DFT-HSE06 gives the S_{Si} defect in a-Si–N (42.9 at.% Si and 57.1 at.% N) (mean over sites) (remark: this method missed its lab check in oxides; a learned potential made the glass; only 1 of 6 sites gave a value) a vertical trap level above the valence band edge for q = +1 → +2 of -0.53 eV, a vertical trap depth below the conduction band edge for q = +1 → +2 of 4.44 eV, a vertical trap level above the valence band edge for q = 0 → +1 of 0.09 eV and a vertical trap depth below the conduction band edge for q = 0 → +1 of 4.01 eV.